First-principles data

MgHgI4 [P21/m], neutral I-on-Hg antisite, 24-atom cell; PBE+D3(BJ); largest local magnetic moment (spin contribution) 0.221 μ_B
TiPtS3Te, sheet; LDA (remark: doubtful); density of states N(E) averaged over approximately E_F ± 0.4 eV 0.264 states/eV per atom